Simulation summary

- ordered In0.5Ga0.5Se0.5Te0.5 (P-6m2, hexagonal): PET-OMat-S+D3(BJ) (machine-learned potential) ΔH_f -0.40 eV per atom